Calculated properties

Cu2TlAlS4 (I-42m, tetragonal) was studied in PBE0, where its volume equals 20 Å³ per atom.
Ta4Al3GaB4 (Cm, monoclinic) was studied in SCAN (remark: doubtful: it includes the strain energy of another functional's geometry), where its formation energy equals -0.5 eV per atom.
Cu5In (C2/m, monoclinic) was studied in PET-OMat-S (machine-learned potential), where its lowest optical phonon at the zone centre (negative if imaginary) equals 74.46 cm⁻¹.
NiAs-type ScTe (P63/mmc, hexagonal) was studied in DFT (r2SCAN), where its resistivity from phonons at 300 K (in the basal plane) equals 62.50 μΩ cm, its resistivity from phonons at 300 K (along c) equals 27.25 μΩ cm, its electron-phonon coupling constant λ equals 0.334 and its electrons' mean free path at 300 K equals 4.795 nm.